{"formula": "initially clean W(110) surface with O at a coverage of 3.5 × 10¹⁴ cm⁻²", "case": "recoil ejection of W from the surface, kick along the outward normal to W, 10 W-W and 1 W-O bonds to the surface, 1.15 Å below the highest atom, 0.85 nm² cell at 0 K, one trajectory at 12.17 eV recoil", "xc": "r2SCAN molecular dynamics", "magnetic moment within the W's atomic spheres (at 15.54 fs) [μB]": 0.00, "magnetic moment within the W's atomic spheres (at 32.35 fs) [μB]": 1.16, "magnetic moment within the W's atomic spheres (at 47.31 fs) [μB]": 2.20, "magnetic moment within the W's atomic spheres (at 68.31 fs) [μB]": 3.02, "magnetic moment within the W's atomic spheres (at 89.31 fs) [μB]": 3.42, "magnetic moment within the W's atomic spheres (at 116.31 fs) [μB]": 3.72}